First-principles data

Calculations on Sr₂ZnN₂ [I4/mmm, #139] with PBE+D3(BJ) yield an average electron effective mass of 0.34 m_0.
With DFT (PBEsol), we obtain for Mg2ZnO3 [I4/mmm] (+0.75% biaxial strain in the (001) plane) an average electron effective mass of 0.29 m_0.